At the r2SCAN meta-GGA level, a neutral O vacancy in Sr2SmSbO6 (P21/c) (remark: 4f moments left out) shows a change in net spin moment caused by a single vacancy of 0.00 μ_B.